First-principles data

Within MEAM (force field), Mn2FeCoNi2 (P3m1) (+3% shear strain between [11-20] and [1-100]) is found to have an energy relative to the unstrained cell of 2.024 meV/atom and a shear stress of 1.854 GPa.
K$_2$S$_7$SeSn$_4$ (P1, triclinic) (+3% biaxial strain in the (010) plane) was studied in DFT (PBEsol), where its energy relative to the unstrained cell equals 5.770 meV/atom and its mean in-plane stress, positive in tension equals 1.077 GPa.
LaO$_3$Y (P$\bar{6}$m2, hexagonal) (+1.6% biaxial strain in the (0001) plane) was studied in MACE-MPA-0+D3(BJ) (machine-learned potential), where its energy relative to the unstrained cell equals 7.062 meV/atom and its mean in-plane stress, positive in tension equals 3.360 GPa.
Within DFT (PBEsol), Ca2CdPBi (Cmc21) (-2.25% uniaxial strain along [100]) is found to have an energy relative to the unstrained cell of 3.594 meV/atom and a uniaxial stress, positive in tension of -1.870 GPa.
Within PET-OMat-S (machine-learned potential), MoRu$_{12}$ (Im$\bar{3}$, cubic) (+0.75% biaxial strain in the (001) plane) is found to have an energy relative to the unstrained cell of 2.403 meV/atom and a mean in-plane stress, positive in tension of 3.449 GPa.
CdTe$_2$Zn (R3m, rhombohedral) (-3% biaxial strain in the (0001) plane, other dimensions held) was studied in bond-order (force field), where its energy relative to the unstrained cell equals 16.34 meV/atom and its mean in-plane stress, positive in tension equals -3.148 GPa.
Within PET-MAD-S 1.6 (machine-learned potential), Mg$_5$Se$_3$Te$_3$Zn (P3m1, trigonal) (-1.5% biaxial strain in the (11-20) plane) is found to have an energy relative to the unstrained cell of 2.769 meV/atom and a mean in-plane stress, positive in tension of -0.989 GPa.
Ge$_3$Si$_4$Sn (Pmm2, orthorhombic) (+4.5% biaxial strain in the (010) plane) was studied in DFT (PBEsol), where its energy relative to the unstrained cell equals 44.58 meV/atom and its mean in-plane stress, positive in tension equals 6.487 GPa.